Calculated properties

an intermediate of the gas-phase protolysis Pt(MeCp)(CH3)3 + HCOOH → Pt(HCOO)(MeCp)(CH3)2 + CH4 (2S + 1 = 1, sole reacting bonds: old Pt-C, new H-C) was studied in PBE0-D3(BJ)//ωB97X-D3(BJ) (remark: not checked against measurements), where its H(298 K) − ΣH(free reactants, 298 K) equals 138.0 kJ/mol.

the reactant complex of the gas-phase ligand exchange Rh(CH2CHCH2)3 + Al(CH3)2Cl → Rh(CH2CHCH2)2Cl + Al(CH2CHCH2)(CH3)2 (singlet) was studied in ωB97M-V//ωB97X-D3(BJ) (remark: not checked against measurements), where its H(298 K) − ΣH(free reactants, 298 K) equals -56.3 kJ/mol.

the product complex of the gas-phase ligand exchange InF3 + Zn(C2H5)2 → In(C2H5)F2 + Zn(C2H5)F (singlet) was studied in ωB97M-V//ωB97X-D3(BJ) (remark: not checked against measurements), where its H(298 K) − ΣH(free reactants, 298 K) equals -250.6 kJ/mol.

an intermediate of the gas-phase ligand exchange Cu(Me-amd) + Zn(C2H5)2 → Cu(C2H5) + Zn(Me-amd)(C2H5) (singlet, with both the old and the new bonds; Me-amd: N,N'-dimethylacetamidinate) was studied in PW6B95-D3(BJ)//ωB97X-D3(BJ) (remark: not checked against measurements), where its H(298 K) − ΣH(free reactants, 298 K) equals -185.3 kJ/mol.

the reactant complex of the gas-phase ligand exchange WH2Cp2 + Zn(C2H5)2 → WH(C2H5)Cp2 + ZnH(C2H5) (spin-zero state) was studied in ωB97M-V//ωB97X-D3(BJ) (remark: not checked against measurements), where its H(298 K) − ΣH(free reactants, 298 K) equals -47.5 kJ/mol.

an intermediate of the gas-phase ligand exchange MoO2I2 + BH3 → MoH(O)2I + BH2I (singlet, with both the old and the new bonds) was studied in PW6B95-D3(BJ)//ωB97X-D3(BJ) (remark: not checked against measurements), where its H(298 K) − ΣH(free reactants, 298 K) equals -61.4 kJ/mol.

an intermediate in the insertion ZrCl₄(g) + SiF₂(g) → Zr(SiClF₂)Cl₃(g) (on the singlet surface, new bonds made with the old ones still present) was studied in PBE0-D3(BJ)//ωB97X-D3(BJ) (remark: not checked against measurements), where its H(298 K) − ΣH(free reactants, 298 K) equals -40.5 kJ/mol.

the reactant complex of the gas-phase abstraction Ni(dmap)2 + H → Ni(CH3N(CH3)CH2CH(CH2)O)(dmap) + H2 (doublet; dmap: 1-dimethylamino-2-propoxide) was studied in PBE0-D3(BJ)//ωB97X-D3(BJ) (remark: not checked against measurements), where its H(298 K) − ΣH(free reactants, 298 K) equals -78.8 kJ/mol.

the product complex of the gas-phase ligand exchange TiCl4 + Al(CH3)3 → Ti(CH3)Cl3 + Al(CH3)2Cl (singlet) was studied in r²SCAN-D4//ωB97X-D3(BJ) (remark: not checked against measurements), where its H(298 K) − ΣH(free reactants, 298 K) equals -70.8 kJ/mol.

the product complex of the gas-phase reaction Si(CH3)3(N(CH3)2) + HOSiH2OSiH2OH → Si(CH3)3(OSiH2OSiH2OH) + HN(CH3)2 (singlet; path: proton relay through the neighboring OH; second reactant: a molecular model of a pair of neighbouring silanols; surface modeled: silica) was studied in PBE0-D3(BJ)//ωB97X-D3(BJ) (remark: not checked against measurements), where its H(298 K) − ΣH(free reactants, 298 K) equals -126.8 kJ/mol.

the product-side complex on the gas-phase abstraction pathway from TiBr₄ + H to TiBr₃ + HBr (2S+1 = 2) was studied in ωB97M-V//ωB97X-D3(BJ) (remark: not checked against measurements), where its H(298 K) − ΣH(free reactants, 298 K) equals -124.3 kJ/mol.

the product complex of the gas-phase ligand exchange Cu(dmap)2 + AlH3 → CuH(dmap) + AlH2(dmap) (doublet; dmap: 1-dimethylamino-2-propoxide) was studied in ωB97M-V//ωB97X-D3(BJ) (remark: not checked against measurements), where its H(298 K) − ΣH(free reactants, 298 K) equals -277.2 kJ/mol.

the exit-channel complex of the gas-phase HfCl₄ + Zn(C₂H₅)₂ → Hf(C₂H₅)Cl₃ + Zn(C₂H₅)Cl ligand exchange (spin-zero state) was studied in r²SCAN-D4//ωB97X-D3(BJ) (remark: not checked against measurements), where its H(298 K) − ΣH(free reactants, 298 K) equals -45.7 kJ/mol.

the reactant complex of the gas-phase ligand exchange MoH2Cp2 + Al(C2H5)3 → MoH(C2H5)Cp2 + AlH(C2H5)2 (spin-zero state) was studied in PBE0-D3(BJ)//ωB97X-D3(BJ) (remark: not checked against measurements), where its H(298 K) − ΣH(free reactants, 298 K) equals -82.1 kJ/mol.

Within ωB97M-V//ωB97X-D3(BJ), an intermediate of the gas-phase ligand exchange Ti(N(CH3)2)4 + AlH3 → TiH(N(CH3)2)3 + AlH2(N(CH3)2) (singlet, with both the old and the new bonds) (remark: not checked against measurements) is found to have a H(298 K) − ΣH(free reactants, 298 K) of -137.1 kJ/mol.

the HfCl₄···Si(NH₂)₃ reactant complex on the gas-phase pathway to HfCl₃ + SiCl(NH₂)₃ (doublet; second reactant: a molecular model of a K centre, which is a threefold Si with an unpaired electron; surface modeled: silicon nitride) was studied in ωB97M-V//ωB97X-D3(BJ) (remark: not checked against measurements; strong spin-orbit coupling is left out), where its H(298 K) − ΣH(free reactants, 298 K) equals -147.6 kJ/mol.

Within PW6B95-D3(BJ)//ωB97X-D3(BJ), the gas-phase pre-insertion complex of WCl₅ and SiF₂ leading to W(SiClF₂)Cl₄ (2S+1 = 2) (remark: not checked against measurements; strong spin-orbit coupling is left out) is found to have a H(298 K) − ΣH(free reactants, 298 K) of -38.3 kJ/mol.

Within PW6B95-D3(BJ)//ωB97X-D3(BJ), the prereaction complex for the ligand exchange RhCl(PF₃)₂(g) + SiH₂Cl₂(g) → RhH(PF₃)₂(g) + SiHCl₃(g) (spin-zero state) (remark: not checked against measurements) is found to have a H(298 K) − ΣH(free reactants, 298 K) of -81.1 kJ/mol.

Within PBE0-D3(BJ)//ωB97X-D3(BJ), an intermediate of the gas-phase addition WOF4 + BH3 → WH(BH2O)F4 (singlet, with both the old and the new bonds) (remark: not checked against measurements) is found to have a H(298 K) − ΣH(free reactants, 298 K) of -55.0 kJ/mol.

the reactant complex of the gas-phase insertion CuI + SiH2 → Cu(SiH2I) (singlet) was studied in ωB97M-V//ωB97X-D3(BJ) (remark: not checked against measurements), where its H(298 K) − ΣH(free reactants, 298 K) equals -164.6 kJ/mol.

Within r²SCAN-D4//ωB97X-D3(BJ), the HfCl₄···Si(OH)(OSiH₃)₃ reactant complex on the gas-phase pathway to Hf(OH)Cl₃ + SiCl(OSiH₃)₃ (singlet; second reactant: a molecular model of a lone silanol; surface modeled: silica) (remark: not checked against measurements) is found to have a H(298 K) − ΣH(free reactants, 298 K) of -74.1 kJ/mol.

the reactant complex of the gas-phase ligand exchange Ru(C2H5)Cp(CO)2 + AlH(CH3)2 → RuHCp(CO)2 + Al(C2H5)(CH3)2 (spin-zero state) was studied in r²SCAN-D4//ωB97X-D3(BJ) (remark: not checked against measurements), where its H(298 K) − ΣH(free reactants, 298 K) equals -12.7 kJ/mol.

the product complex of the gas-phase ligand exchange NbCl5 + Al(N(CH3)2)3 → Nb(N(CH3)2)Cl4 + Al(N(CH3)2)2Cl (spin-zero state) was studied in ωB97M-V//ωB97X-D3(BJ) (remark: not checked against measurements), where its H(298 K) − ΣH(free reactants, 298 K) equals -161.9 kJ/mol.

an intermediate of the gas-phase ligand exchange BCl3 + Al(N(CH3)2)3 → BCl2N(CH3)2 + Al(N(CH3)2)2Cl (on the singlet surface, new bonds made with the old ones still present) was studied in ωB97M-V//ωB97X-D3(BJ) (remark: not checked against measurements), where its H(298 K) − ΣH(free reactants, 298 K) equals -172.8 kJ/mol.

the pre-reactive complex in the gas-phase reaction of Al(CH₃)₂Cl with HN(CH₃)₂ forming Al(N(CH₃)₂)(CH₃)₂ and HCl (spin-zero state) was studied in ωB97M-V//ωB97X-D3(BJ) (remark: not checked against measurements), where its H(298 K) − ΣH(free reactants, 298 K) equals -134.8 kJ/mol.

the reactant complex of the gas-phase abstraction Ni(acac)2 + H → Ni(CH3C(O)CHC(CH2)O)(acac) + H2 (quartet; acac: acetylacetonate) was studied in r²SCAN-D4//ωB97X-D3(BJ) (remark: not checked against measurements; a ground state's spin is unsure), where its H(298 K) − ΣH(free reactants, 298 K) equals -3.5 kJ/mol.

Within PBE0-D3(BJ)//ωB97X-D3(BJ), the reactant complex of the gas-phase reaction HfCp2Cl2 + SiH(OSiH3)3 → Hf(Si(OSiH3)3)CpCl2 + CpH (singlet; second reactant: a molecular model of a hydride; surface modeled: silica) (remark: not checked against measurements) is found to have a H(298 K) − ΣH(free reactants, 298 K) of -27.8 kJ/mol.

the reactant complex of the gas-phase reaction Hf(CH3)2Cp2 + Si(OH)2(OSiH3)2 → Hf(OSi(OH)(OSiH3)2)(CH3)Cp2 + CH4 (singlet; second reactant: a molecular model of a geminal silanol; surface modeled: silica) was studied in ωB97M-V//ωB97X-D3(BJ) (remark: not checked against measurements), where its H(298 K) − ΣH(free reactants, 298 K) equals -30.6 kJ/mol.

the product complex of the gas-phase ligand exchange Cu(dmap)2 + SiH2Cl2 → Cu(dmap)Cl + SiH2ClOCH(CH2N(CH3)2)(CH3) (doublet; dmap: 1-dimethylamino-2-propoxide) was studied in PBE0-D3(BJ)//ωB97X-D3(BJ) (remark: not checked against measurements), where its H(298 K) − ΣH(free reactants, 298 K) equals -128.5 kJ/mol.

the product complex of the gas-phase protolysis Ni(acac)2 + HCl → Ni(acac)Cl + Hacac (triplet; Hacac: acetylacetone (enol), acac: acetylacetonate) was studied in r²SCAN-D4//ωB97X-D3(BJ) (remark: not checked against measurements; a ground state's spin is unsure), where its H(298 K) − ΣH(free reactants, 298 K) equals -61.2 kJ/mol.

Within PBE0-D3(BJ)//ωB97X-D3(BJ), the product complex of the gas-phase protolysis IrF6 + (CH3)3CNH2 → Ir((CH3)3CNH)F5 + HF (S = 3/2) (remark: not checked against measurements; strong spin-orbit coupling is left out) is found to have a H(298 K) − ΣH(free reactants, 298 K) of -150.5 kJ/mol.

Within ωB97M-V//ωB97X-D3(BJ), the reactant complex of the gas-phase oxidative addition Rh(Me-amd)(CO) + NH3 → RhH(Me-amd)(NH2)(CO) (singlet; Me-amd: N,N'-dimethylacetamidinate) (remark: not checked against measurements) is found to have a H(298 K) − ΣH(free reactants, 298 K) of -132.3 kJ/mol.